First-principles data

amorphous La2O3, reaction La-O + H2 → La-H + H-O of one molecule with one La-O bond, at one 2.44 Å bond picked for a low transition state, with the attacked La bonded to 6 O, and the leaving O to 4 La at angles of 90°, 119° and 137° to the bond, with the molecule beside it, before it reacts
functional: r2SCAN+rVV10
remark: a learned potential made the glass
La–O distance for the scissile bond (attacked to departing atom): 2.48 angstrom
distance between the attacked La and the attacking H of the molecule: 2.67 angstrom
distance between the molecule's attacking and transferred hydrogen atoms: 0.77 angstrom
distance between the leaving O and the transferred H: 2.20 angstrom

non-crystalline LaAlO₃, reaction La-O + HCl → La-Cl + H-O of one molecule with one La-O bond, at one 2.5 Å bond picked for a low transition state, with the attacked La bonded to 6 O, and the leaving O to 1 Al and 3 La at angles of 91°, 111° and 141° to the bond, in the product
functional: r2SCAN+rVV10
remark: a learned potential made the glass; other bonds change too; the molecule falls apart with no barrier
La–O distance for the scissile bond (attacked to departing atom): 3.78 angstrom
d(La–Cl) between the attacked atom and the Cl from the molecule: 2.81 angstrom
Cl–H distance (Cl from the molecule, H the transferred atom): 1.89 angstrom
distance between the leaving O and the transferred H: 0.99 angstrom